Relaxed structures from a DFT study of an O vacancy near the interface of HfO2/SiO2 on Si(110)

They can include metastable forms and reference structures, such as a clean host or a free molecule. Learned potentials proposed many of the starting structures, and made any amorphous part.

A reaction's end (H6Hf34O129Si122), relaxed in r2SCAN:
291
Lattice="10.8885 0 0 0 11.549 0 -0.6497 0.8591 35.8661" pbc="T T T"
Si 2.392 5.864 0.16
Si 8.034 6.053 0.17
Si 6.697 8.006 0.234
Si 2.557 9.875 0.234
Si 6.783 3.999 0.286
Si 1.187 7.926 0.283
Si 7.905 10.062 0.309
Si 2.586 2.156 0.447
Si 1.24 0.242 0.527
Si 6.498 0.405 0.482
Si 8.109 2.073 0.469
Si 1.099 3.955 0.519
Si 3.932 5.979 2.058
Si 5.377 4.094 2.231
Si 9.336 6 2.198
Si 5.306 7.928 2.166
Si 10.723 7.934 2.244
Si 3.891 9.822 2.21
Si 9.323 9.87 2.245
Si 3.945 2.207 2.345
Si 5.189 0.228 2.369
Si 10.766 0.185 2.417
Si 9.431 2.112 2.383
Si 10.685 4.072 2.42
Si 2.593 6.001 4.091
Si 6.619 7.906 4.142
Si 6.639 0.201 4.22
Si 7.988 2.132 4.233
Si 2.549 2.178 4.238
Si 6.666 4.089 4.197
Si 8.016 6.012 4.157
Si 1.189 7.907 4.177
Si 2.568 9.812 4.181
Si 7.994 9.823 4.192
Si 1.247 0.205 4.276
Si 1.205 4.105 4.279
Si 5.279 0.212 6.13
Si 10.726 0.208 6.14
Si 3.934 2.151 6.135
Si 5.29 4.077 6.111
Si 3.914 5.991 6.076
Si 9.361 6.002 6.103
Si 5.282 7.903 6.081
Si 10.745 7.906 6.127
Si 3.934 9.825 6.113
Si 9.362 9.824 6.126
Si 9.368 2.143 6.159
Si 10.725 4.081 6.199
Si 1.226 0.204 8.018
Si 6.639 4.063 8.045
Si 7.993 5.995 8.02
Si 1.228 7.913 8.048
Si 6.61 7.9 8.017
Si 6.632 0.214 8.054
Si 2.576 2.142 8.059
Si 8.002 2.141 8.092
Si 1.209 4.061 8.126
Si 2.581 5.974 8.055
Si 2.586 9.832 8.057
Si 7.978 9.82 8.052
Si 9.413 6.004 9.895
Si 5.251 7.894 9.947
Si 10.699 11.736 9.863
Si 3.894 2.146 10.013
Si 9.403 2.13 10.009
Si 5.312 4.036 9.997
Si 3.917 5.939 10.025
Si -0.136 7.926 9.962
Si 3.911 9.835 10.029
Si 9.35 9.824 9.97
Si 5.272 11.761 9.975
Si -0.162 4.08 10.061
Si 2.366 2.175 11.844
Si 6.853 4.025 11.809
Si 8.091 6 11.795
Si 6.701 7.88 11.78
Si 1.121 11.738 11.753
Si 1.244 7.876 11.877
Si 8.036 9.825 11.942
Si 6.67 11.775 11.858
Si 8.113 2.061 11.986
Si 2.545 5.946 11.985
Si 2.525 9.852 11.976
Si 1.026 4.075 12.124
Si 5.367 4.099 13.535
Si 5.154 0.444 13.615
Si 3.825 2.343 13.598
Si 5.383 8.004 13.684
Si -0.127 11.711 13.711
Si 4.064 6.007 13.806
Si 9.283 5.997 13.806
Si -0.069 7.781 13.793
Si 9.494 9.686 13.849
Si 4.104 9.927 13.76
Si 9.223 1.893 14.128
Si 10.443 3.989 14.159
O 1.24 11.847 14.684
H 5.871 0.726 14.861
H 8.285 6.219 14.892
O 6.363 8.319 14.966
O 3.271 2.781 15.127
O 5.621 3.949 15.208
O 0.844 7.789 15.198
O 3.495 5.475 15.297
O 8.757 9.334 15.292
O 8.246 1.468 15.419
O 3.87 9.713 15.39
O 0.257 4.224 15.665
Si 4.092 4.028 15.849
Si 7.275 9.222 15.941
O 6.836 10.78 16.11
Si 1.247 11.521 16.256
O 0.428 10.133 16.397
Si 7.608 0.571 16.64
Si 0.929 8.605 16.584
Si 3.449 9.908 16.917
O 0.483 1.129 17.023
O 2.69 11.344 16.953
Si -0.13 4.488 17.203
O 2.426 8.669 17.202
O 4.03 3.912 17.44
O 9.404 5.376 17.358
O 7.194 8.489 17.363
O 6.521 1.399 17.541
O -0.042 8 17.699
O 8.772 11.627 17.66
O 10.406 3.153 18.041
O 1.062 5.235 18.012
O 4.534 9.922 18.122
Si 0.46 1.91 18.414
O 7.047 5.865 18.642
Si 8.638 5.739 18.715
O 1.923 2.29 19.019
Si 6.5 1.778 19.127
O 8.978 7.314 19.172
Hf 6.849 7.917 19.188
Si 10.478 7.985 19.252
O 7.309 3.134 19.365
Hf 3.639 3.697 19.356
Hf 9.102 11.117 19.521
Si 1.242 5.521 19.62
O -0.131 1.002 19.658
O 4.774 7.895 19.672
Si 4.223 9.471 19.673
O 4.99 2.044 19.762
O 2.828 5.561 19.86
O 7.698 9.597 19.92
O 7.236 0.584 19.992
O 0.575 6.96 20.013
O 10.37 9.428 19.981
O 8.992 4.967 20.096
O 2.72 9.788 20.124
O 0.568 4.33 20.48
O 5.016 4.759 20.503
Hf 6.991 4.528 20.738
O 5.207 10.107 20.788
O 6.702 6.699 21.019
Hf 1.591 1.464 21.091
O 2.976 2.956 21.153
Hf 4.485 6.62 21.424
Hf 6.896 10.745 21.646
O 9.019 11.276 21.561
O 3.161 12.027 21.798
Hf 10.086 4.615 21.929
Hf 4.568 2.109 22.002
O 3.092 7.953 22.014
O 0.712 11.195 22.004
O 6.374 3.052 22.086
O 9.536 7.435 22.101
Hf 2.478 9.985 22.135
Hf 9.984 9.417 22.244
O 8.07 5 22.534
O 7.793 9.196 22.646
O 5.641 12.014 22.643
O 9.424 2.835 22.705
O 3.396 5.552 22.8
Hf 7.728 7.097 22.819
O 0.998 2.153 22.858
O 0.943 8.761 22.93
O 0.513 5.519 22.976
O 5.605 7.383 23.107
Hf 10.139 0.856 23.269
Hf 1.777 6.953 23.439
O 3.738 2.875 23.752
Hf 7.564 2.873 23.776
O 3.761 10.009 23.762
O 8.221 0.934 23.923
O 9.815 10.467 23.918
O 5.957 4.653 24.49
Hf 3.989 4.836 24.562
Hf 4.869 8.482 24.622
O 6.264 10.133 24.617
Hf 4.923 11.666 24.579
O 8.333 6.645 24.748
O 6.037 1.851 24.834
Hf 1.877 2.3 24.777
O 3.337 7.104 24.823
O 0.163 1.14 25.062
O 3.086 0.764 25.282
O 2.073 4.276 25.316
O 0.703 6.784 25.31
Hf 8.26 10.51 25.391
O 7.95 3.484 25.668
Hf 7.136 5.41 26.038
O 5.88 7.073 25.995
O 9.665 9.151 25.997
Hf 9.804 7.28 26.072
O 8.882 11.965 26.506
O 4.524 9.244 26.588
O 5.199 11.798 26.632
O 3.893 5.423 26.676
Hf 6.426 2.292 26.775
O 1.577 2.042 26.92
Hf 1.713 5.714 26.857
O 7.35 9.834 27.066
Hf -0.133 12.012 27.103
O 4.404 2.552 27.256
O 8.58 6.138 27.343
Hf 3.224 0.802 27.439
O 1.684 10.817 27.43
O 6.264 4.22 27.463
Hf 4.489 7.36 27.465
O 0.114 4.63 27.578
O 2.491 7.56 27.611
O 0.013 7.279 27.864
Hf 5.732 10.256 27.93
Hf 1.128 9.005 28.287
Hf 4.387 4.222 28.43
O 6.844 1.344 28.451
O -0.425 1.696 28.538
O 2.436 4.574 28.509
O 10.309 10.231 28.588
Hf 1.009 3.041 28.715
O 5.334 8.549 28.934
Hf 9.768 5.704 28.981
O 4.971 6.086 29.032
O 4.258 11.448 29.037
O 2.617 1.853 29.291
O 8.026 11.135 29.832
O 8.259 4.724 29.851
Si 7.333 1.054 29.963
Si 9.463 10.371 30.003
O 1.77 8.933 30.087
O 0.165 4.362 30.157
O 4.712 3.328 30.302
O 9.786 7.126 30.363
O 8.342 2.185 30.504
Hf 4.1 1.168 30.598
Hf 5.469 7.282 30.616
O 6.03 0.934 30.907
O 7.308 7.878 30.898
O -0.461 11.333 30.914
Si 8.875 8.299 31.012
Si 8.181 3.694 31.089
O 4.037 8.361 31.379
Si 2.442 8.445 31.494
O 0.436 2.25 31.568
Si 0.06 3.836 31.707
Si 5.244 4.051 31.707
O 5.026 5.627 31.699
O 6.814 3.767 31.933
O 1.838 6.988 31.876
Si -0.204 0.829 32.101
O 9.402 3.989 32.139
O 3.313 11.76 32.12
O 9.138 8.522 32.613
H 6.181 10.507 32.605
O 1.098 4.614 32.671
O 2.039 9.471 32.67
O 4.39 3.143 32.78
O 9.296 1.098 32.889
H 6.628 9.972 32.862
Si 1.273 6.172 33.143
Si 2.307 10.998 33.131
O 0.884 11.759 33.11
O -0.214 6.639 33.548
Si 9.604 7.77 33.95
Si 4.343 3.088 34.411
O 2.238 6.406 34.445
Si 8.983 1.168 34.467
O 8.374 7.036 34.717
O 2.781 10.934 34.693
O 8.149 2.504 34.874
O 2.802 3.095 34.899
O 5.112 4.437 34.907
H 5.121 8.839 34.929
O -0.579 8.857 34.924
O 8.221 11.344 34.893
O 5.029 1.718 34.96
O -0.483 1.308 35.184
H -0.494 4.662 35.239

A reaction's end (H6Hf34O129Si122), relaxed in r2SCAN:
291
Lattice="10.8885 0 0 0 11.549 0 -0.6497 0.8591 35.8661" pbc="T T T"
Si 2.327 5.957 0.139
Si 7.967 6.05 0.214
Si 6.653 8.017 0.228
Si 2.529 9.891 0.247
Si 6.73 3.987 0.27
Si 1.086 7.994 0.28
Si 7.873 10.066 0.267
Si 8.082 2.074 0.434
Si 2.538 2.184 0.406
Si 1.208 0.258 0.524
Si 6.475 0.4 0.496
Si 1.073 4.007 0.47
Si 3.882 6.015 2.041
Si 5.318 4.11 2.208
Si 9.289 6.012 2.22
Si 5.268 7.952 2.163
Si 3.854 9.842 2.222
Si 9.29 9.901 2.218
Si 3.892 2.22 2.32
Si 10.664 7.958 2.253
Si 5.153 0.249 2.374
Si 10.748 0.204 2.423
Si 9.411 2.131 2.351
Si 10.664 4.096 2.389
Si 2.558 6.022 4.083
Si 6.589 7.928 4.136
Si 6.607 0.228 4.22
Si 2.516 2.195 4.229
Si 7.961 2.157 4.207
Si 6.622 4.106 4.177
Si 7.975 6.026 4.171
Si 1.151 7.926 4.173
Si 2.532 9.83 4.189
Si 7.96 9.85 4.171
Si 1.216 0.224 4.286
Si 1.171 4.123 4.262
Si 5.251 0.234 6.131
Si 10.692 0.228 6.143
Si 3.903 2.171 6.128
Si 9.336 2.165 6.144
Si 5.26 4.094 6.102
Si 3.885 6.011 6.067
Si 9.329 6.018 6.109
Si 5.255 7.923 6.077
Si 10.711 7.925 6.124
Si 3.907 9.844 6.115
Si 9.329 9.844 6.112
Si 10.697 4.1 6.188
Si 1.198 0.222 8.017
Si 6.611 4.081 8.037
Si 2.556 5.992 8.049
Si 7.966 6.012 8.025
Si 1.201 7.931 8.043
Si 6.585 7.917 8.014
Si 7.951 9.837 8.043
Si 6.606 0.233 8.052
Si 2.548 2.16 8.055
Si 7.977 2.16 8.083
Si 1.183 4.079 8.117
Si 2.559 9.85 8.058
Si 9.39 6.021 9.898
Si 5.228 7.909 9.946
Si 10.675 11.753 9.864
Si 9.38 2.147 10.002
Si 3.87 2.162 10.009
Si 5.29 4.052 9.992
Si 3.894 5.956 10.021
Si -0.159 7.942 9.96
Si 9.326 9.84 9.964
Si 3.89 9.851 10.028
Si 5.25 11.778 9.975
Si 10.705 4.096 10.057
Si 2.348 2.189 11.844
Si 6.833 4.04 11.804
Si 8.072 6.015 11.801
Si 6.681 7.895 11.781
Si 1.103 11.752 11.75
Si 1.225 7.891 11.873
Si 8.015 9.841 11.939
Si 6.651 11.791 11.858
Si 8.095 2.077 11.983
Si 2.527 5.961 11.984
Si 2.508 9.866 11.977
Si 1.007 4.09 12.121
Si 5.349 4.112 13.531
Si 5.138 0.456 13.618
Si 3.809 2.355 13.599
Si 5.366 8.017 13.688
Si -0.138 11.722 13.71
Si 4.046 6.02 13.807
Si 9.269 6.011 13.811
Si -0.083 7.797 13.791
Si 9.477 9.7 13.844
Si 4.088 9.94 13.762
Si 9.214 1.907 14.123
Si 10.432 4.004 14.163
O 1.23 11.854 14.682
H 5.857 0.731 14.866
H 8.275 6.234 14.9
O 6.346 8.331 14.971
O 3.26 2.792 15.13
O 5.61 3.962 15.202
O 0.835 7.814 15.193
O 3.482 5.486 15.3
O 8.744 9.341 15.289
O 8.241 1.475 15.415
O 3.858 9.727 15.394
O 0.252 4.234 15.667
Si 4.084 4.039 15.85
Si 7.265 9.229 15.944
O 6.832 10.789 16.117
Si 1.241 11.537 16.256
O 0.417 10.153 16.407
Si 7.613 0.577 16.639
Si 0.919 8.623 16.583
Si 3.441 9.921 16.922
O 0.488 1.156 17.018
O 2.682 11.358 16.956
Si -0.123 4.502 17.208
O 2.415 8.684 17.205
O 4.033 3.922 17.441
O 9.412 5.391 17.365
O 7.191 8.494 17.367
O 6.536 1.411 17.544
O -0.049 8.012 17.696
O 8.784 11.632 17.653
O 1.072 5.251 18.011
O 10.419 3.172 18.055
O 4.526 9.935 18.126
Si 0.475 1.926 18.415
Si 8.652 5.751 18.725
O 7.061 5.877 18.657
O 1.939 2.303 19.019
Si 6.524 1.793 19.127
O 8.992 7.326 19.185
Hf 6.865 7.93 19.198
Si 10.491 7.999 19.254
O 7.325 3.154 19.363
Hf 3.657 3.711 19.361
Hf 9.125 11.123 19.513
Si 1.262 5.541 19.619
O -0.107 1.006 19.655
O 4.79 7.912 19.684
Si 4.239 9.488 19.682
O 5.013 2.051 19.762
O 2.849 5.574 19.856
O 7.72 9.613 19.913
O 7.267 0.604 19.995
O 0.6 6.982 20.009
O 10.39 9.44 19.985
O 9.012 4.978 20.103
O 2.74 9.794 20.153
O 0.591 4.361 20.494
O 5.036 4.771 20.51
Hf 7.011 4.54 20.745
O 5.237 10.131 20.78
O 6.714 6.715 21.034
Hf 1.623 1.452 21.083
O 3.003 2.947 21.15
Hf 4.51 6.632 21.432
Hf 6.928 10.762 21.646
O 9.05 11.282 21.553
O 3.188 12.019 21.812
Hf 10.109 4.641 21.943
Hf 4.601 2.094 21.987
O 3.112 7.955 22.041
O 0.735 11.19 22.014
O 6.401 3.049 22.083
O 9.559 7.444 22.115
Hf 2.501 9.983 22.167
Hf 10.009 9.429 22.261
O 8.091 5.017 22.535
O 7.808 9.207 22.639
O 9.449 2.861 22.716
O 5.669 12.011 22.666
O 1.024 2.161 22.833
O 3.428 5.555 22.801
Hf 7.752 7.107 22.837
O 0.532 5.535 23.011
O 0.964 8.764 22.965
O 5.623 7.374 23.138
Hf 10.15 0.87 23.248
Hf 1.808 6.956 23.469
O 3.799 2.875 23.737
Hf 7.584 2.881 23.782
O 3.785 9.993 23.802
O 8.228 0.94 23.877
O 9.819 10.492 23.925
O 6.031 4.628 24.473
Hf 4.061 4.82 24.538
Hf 4.947 11.666 24.602
Hf 4.899 8.467 24.663
O 6.284 10.11 24.656
Hf 1.907 2.31 24.752
O 8.365 6.652 24.761
O 6.099 1.821 24.899
O 3.363 7.073 24.857
O 0.182 1.182 25.034
O 3.115 0.796 25.261
O 2.124 4.287 25.266
O 0.733 6.821 25.368
Hf 8.258 10.543 25.425
O 8.025 3.468 25.672
Hf 7.19 5.375 26.049
O 5.917 7.037 26.025
O 9.643 9.183 25.995
Hf 9.821 7.313 26.104
O 8.866 12.065 26.481
O 4.542 9.167 26.647
O 5.182 11.715 26.648
O 3.973 5.357 26.662
Hf 6.564 2.223 26.822
Hf 1.8 5.672 26.809
O 1.606 2.092 26.916
O 7.366 9.908 27.132
Hf -0.121 12.12 27.07
O 4.509 2.48 27.265
O 8.607 6.147 27.332
O 1.738 10.852 27.304
Hf 3.238 0.8 27.434
O 6.343 4.156 27.475
Hf 4.535 7.288 27.506
O 0.179 4.734 27.587
O 2.512 7.502 27.636
O -0.092 7.477 27.961
Hf 5.706 10.2 27.98
Hf 1.192 9.059 28.202
Hf 4.443 4.135 28.413
O 6.898 1.207 28.505
O -0.452 1.836 28.482
O 2.503 4.541 28.483
O -0.428 10.481 28.513
Hf 1.041 3.097 28.751
Hf 9.763 5.798 29.002
O 5.374 8.459 29.023
O 4.233 11.394 29.038
O 4.98 5.993 29.052
O 2.623 1.837 29.294
O 8.263 4.722 29.732
Si 7.4 1.032 30.039
O 1.815 9.076 30.009
Si 9.872 10.711 30.02
O 8.362 11.278 30.041
O 0.186 4.498 30.154
O 4.749 3.215 30.284
H 7.835 9.064 30.408
O 9.464 7.111 30.455
Hf 4.144 1.109 30.599
O 8.231 2.289 30.593
Hf 5.211 7.138 30.726
H 10.02 9.431 30.684
O -0.049 11.712 30.847
O 6.067 0.775 30.916
Si 8.11 3.833 31.06
Si 8.322 7.956 31.228
O 6.982 7.081 31.49
O 3.947 8.44 31.471
Si 2.354 8.598 31.472
O 0.502 2.501 31.687
Si 0.022 4.047 31.722
Si 5.123 4.021 31.693
O 4.533 5.498 31.679
O 1.691 7.161 31.819
O 6.726 4.029 31.872
O 9.343 4.158 32.097
Si -0.052 1.054 32.177
O 3.368 11.758 32.153
O 1.871 9.627 32.616
O 1.036 4.817 32.704
O 8.834 8.527 32.677
O 4.409 3.017 32.772
O 9.374 1.137 32.87
Si 1.204 6.373 33.133
Si 2.32 11.079 33.172
O 0.998 12.008 33.239
O -0.28 6.818 33.55
Si 9.473 7.86 33.992
Si 8.931 1.167 34.428
Si 4.313 3.05 34.402
O 2.194 6.606 34.414
O 2.795 10.888 34.721
O 8.097 2.512 34.819
O 8.357 7.019 34.81
O 8.108 11.357 34.789
O 2.765 3.099 34.864
O 5.081 4.41 34.874
H 5.09 8.849 34.912
O 10.181 8.978 34.937
O 4.973 1.689 34.991
H -0.535 4.713 35.202
O -0.598 1.254 35.255

A reaction's end (H4Hf34O129Si122), relaxed in r2SCAN:
289
Lattice="10.8885 0 0 0 11.549 0 -0.6497 0.8591 35.8661" pbc="T T T"
Si 2.388 5.868 0.163
Si 8.031 6.057 0.17
Si 6.695 8.011 0.232
Si 2.554 9.878 0.239
Si 6.779 4.003 0.287
Si 1.184 7.93 0.287
Si 7.897 10.066 0.308
Si 2.578 2.157 0.443
Si 1.233 0.241 0.53
Si 6.494 0.411 0.487
Si 8.105 2.077 0.47
Si 1.093 3.959 0.519
Si 3.928 5.982 2.06
Si 5.372 4.097 2.232
Si 9.332 6.005 2.199
Si 5.301 7.931 2.163
Si 10.72 7.939 2.246
Si 3.888 9.827 2.213
Si 9.322 9.876 2.241
Si 3.937 2.21 2.343
Si 5.184 0.233 2.372
Si 10.764 0.191 2.422
Si 9.428 2.117 2.385
Si 10.682 4.077 2.421
Si 2.589 6.005 4.093
Si 6.616 7.911 4.14
Si 6.636 0.206 4.222
Si 7.984 2.137 4.235
Si 2.546 2.182 4.24
Si 6.662 4.093 4.198
Si 8.012 6.016 4.158
Si 1.185 7.912 4.18
Si 2.564 9.816 4.184
Si 7.991 9.828 4.189
Si 1.245 0.209 4.28
Si 1.201 4.109 4.281
Si 5.277 0.216 6.132
Si 10.723 0.212 6.143
Si 3.931 2.156 6.137
Si 5.287 4.081 6.113
Si 3.911 5.996 6.078
Si 9.357 6.006 6.105
Si 5.28 7.907 6.081
Si 10.741 7.911 6.129
Si 3.931 9.829 6.115
Si 9.358 9.829 6.125
Si 9.365 2.147 6.16
Si 10.722 4.086 6.2
Si 1.223 0.208 8.02
Si 6.636 4.068 8.047
Si 7.99 6 8.021
Si 6.607 7.904 8.018
Si 6.629 0.219 8.056
Si 2.573 2.146 8.06
Si 7.999 2.145 8.094
Si 1.206 4.065 8.127
Si 2.578 5.978 8.056
Si 1.225 7.917 8.05
Si 2.583 9.836 8.059
Si 7.975 9.824 8.052
Si 9.41 6.008 9.897
Si 5.248 7.898 9.948
Si 10.696 11.74 9.865
Si 3.891 2.15 10.014
Si 9.4 2.134 10.011
Si 5.309 4.04 9.998
Si 3.914 5.944 10.027
Si -0.139 7.93 9.964
Si 3.908 9.839 10.031
Si 9.347 9.828 9.971
Si 5.269 11.765 9.977
Si -0.164 4.084 10.063
Si 2.364 2.179 11.846
Si 6.849 4.029 11.81
Si 8.088 6.004 11.797
Si 6.699 7.884 11.782
Si 1.118 11.742 11.755
Si 1.241 7.88 11.879
Si 8.033 9.83 11.944
Si 6.667 11.779 11.861
Si 8.11 2.065 11.988
Si 2.543 5.95 11.987
Si 2.522 9.855 11.978
Si 1.023 4.08 12.126
Si 5.365 4.103 13.538
Si 5.151 0.447 13.618
Si 3.822 2.347 13.6
Si 5.38 8.008 13.685
Si -0.129 11.715 13.713
Si 4.061 6.011 13.809
Si 9.28 6.001 13.807
Si -0.072 7.785 13.795
Si 4.101 9.93 13.762
Si 9.492 9.691 13.851
Si 9.22 1.897 14.13
Si 10.44 3.993 14.162
O 1.237 11.853 14.685
H 5.867 0.729 14.865
H 8.283 6.223 14.894
O 6.361 8.324 14.967
O 3.269 2.784 15.129
O 5.618 3.953 15.21
O 0.841 7.792 15.199
O 3.492 5.479 15.3
O 8.755 9.338 15.294
O 8.243 1.472 15.422
O 3.867 9.715 15.392
O 0.254 4.227 15.667
Si 4.089 4.032 15.852
Si 7.273 9.226 15.943
O 6.835 10.784 16.113
Si 1.245 11.525 16.258
O 0.426 10.137 16.397
Si 7.606 0.574 16.642
Si 0.926 8.609 16.585
Si 3.446 9.911 16.919
O 0.482 1.133 17.026
O 2.688 11.348 16.954
Si -0.132 4.492 17.206
O 2.423 8.672 17.204
O 4.027 3.916 17.442
O 9.402 5.38 17.362
O 7.191 8.491 17.365
O 6.52 1.402 17.544
O -0.045 8.005 17.7
O 8.771 11.631 17.663
O 10.405 3.157 18.044
O 1.06 5.239 18.013
O 4.531 9.925 18.124
Si 0.459 1.914 18.417
O 7.046 5.869 18.645
Si 8.637 5.742 18.718
O 1.922 2.294 19.022
Si 6.498 1.782 19.13
O 8.977 7.318 19.175
Hf 6.848 7.92 19.191
Si 10.477 7.99 19.253
O 7.307 3.139 19.367
Hf 3.637 3.7 19.359
Hf 9.101 11.121 19.524
Si 1.241 5.526 19.622
O -0.131 1.006 19.661
O 4.773 7.898 19.675
Si 4.222 9.474 19.675
O 4.989 2.048 19.765
O 2.827 5.564 19.862
O 7.697 9.601 19.921
O 7.235 0.588 19.995
O 0.575 6.965 20.014
O 10.369 9.432 19.984
O 8.991 4.97 20.099
O 2.719 9.79 20.128
O 0.567 4.335 20.483
O 5.016 4.763 20.507
Hf 6.99 4.531 20.742
O 5.206 10.111 20.789
O 6.701 6.702 21.022
Hf 1.591 1.466 21.095
O 2.975 2.959 21.157
Hf 4.485 6.624 21.427
Hf 6.895 10.748 21.647
O 9.018 11.279 21.564
O 3.16 12.029 21.8
Hf 10.085 4.62 21.933
Hf 4.568 2.112 22.005
O 3.092 7.956 22.018
O 0.712 11.197 22.008
O 6.373 3.055 22.09
O 9.536 7.438 22.105
Hf 2.478 9.988 22.139
Hf 9.984 9.42 22.247
O 8.07 5.003 22.538
O 7.792 9.199 22.645
O 5.642 12.017 22.647
O 9.425 2.839 22.707
O 3.396 5.555 22.804
Hf 7.728 7.101 22.822
O 0.998 2.155 22.862
O 0.942 8.764 22.935
O 0.513 5.522 22.98
O 5.604 7.386 23.11
Hf 10.138 0.859 23.274
Hf 1.777 6.957 23.444
O 3.738 2.877 23.755
Hf 7.564 2.877 23.779
O 3.762 10.013 23.766
O 8.222 0.939 23.929
O 9.812 10.47 23.921
O 5.957 4.656 24.493
Hf 3.99 4.837 24.565
Hf 4.869 8.486 24.625
O 6.265 10.136 24.622
Hf 4.924 11.67 24.584
O 6.038 1.854 24.838
Hf 1.878 2.301 24.781
O 8.333 6.651 24.752
O 3.338 7.107 24.827
O 0.164 1.142 25.067
O 3.087 0.767 25.287
O 2.072 4.278 25.319
O 0.703 6.787 25.316
Hf 8.261 10.514 25.399
O 7.951 3.488 25.671
Hf 7.136 5.414 26.041
O 5.879 7.075 25.998
O 9.668 9.157 26.004
Hf 9.804 7.285 26.077
O 8.882 11.969 26.513
O 4.523 9.246 26.591
O 5.201 11.801 26.636
O 3.893 5.423 26.679
Hf 6.429 2.295 26.779
O 1.577 2.044 26.925
Hf 1.713 5.714 26.86
O 7.351 9.835 27.072
Hf -0.131 12.015 27.109
O 4.406 2.555 27.258
O 8.581 6.141 27.346
Hf 3.226 0.806 27.444
O 1.686 10.82 27.434
O 6.264 4.224 27.466
Hf 4.487 7.36 27.468
O 0.115 4.632 27.584
O 2.49 7.56 27.613
O 0.011 7.283 27.871
Hf 5.729 10.256 27.933
Hf 1.13 9.008 28.289
Hf 4.388 4.223 28.435
O 6.842 1.353 28.459
O -0.422 1.699 28.545
O 2.438 4.576 28.514
O 10.313 10.235 28.592
Hf 1.012 3.043 28.723
O 5.329 8.551 28.938
Hf 9.766 5.708 28.986
O 4.972 6.088 29.035
O 4.26 11.449 29.042
O 2.623 1.856 29.296
O 8.032 11.142 29.834
O 8.257 4.729 29.856
Si 7.334 1.057 29.97
Si 9.467 10.377 30.007
O 1.773 8.936 30.089
O 0.165 4.369 30.161
O 4.718 3.327 30.306
O 9.771 7.13 30.367
O 8.341 2.191 30.509
Hf 4.106 1.167 30.605
Hf 5.466 7.287 30.62
O 6.034 0.927 30.916
O 7.297 7.903 30.912
O -0.457 11.337 30.918
Si 8.87 8.309 31.019
Si 8.181 3.699 31.094
O 4.038 8.366 31.388
Si 2.442 8.451 31.498
O 0.437 2.256 31.57
Si 0.06 3.842 31.711
Si 5.245 4.054 31.711
O 5.025 5.63 31.702
O 6.815 3.772 31.941
O 1.837 6.994 31.88
Si -0.203 0.836 32.104
O 9.403 3.995 32.144
O 3.308 11.767 32.123
O 9.14 8.53 32.617
O 1.097 4.62 32.676
O 2.034 9.478 32.672
O 4.389 3.146 32.782
O 9.295 1.107 32.888
Si 1.272 6.179 33.147
Si 2.303 11.005 33.136
O 0.881 11.768 33.118
O -0.214 6.646 33.552
Si 9.602 7.776 33.954
Si 4.338 3.091 34.413
O 2.238 6.411 34.448
Si 8.969 1.166 34.464
O 8.373 7.038 34.718
O 2.779 10.937 34.697
O 8.145 2.507 34.875
O 2.796 3.098 34.898
O 5.106 4.441 34.91
O -0.584 8.862 34.931
H 5.131 8.854 34.915
O 8.187 11.346 34.869
O 5.024 1.722 34.965
O -0.504 1.283 35.197
H -0.502 4.668 35.241
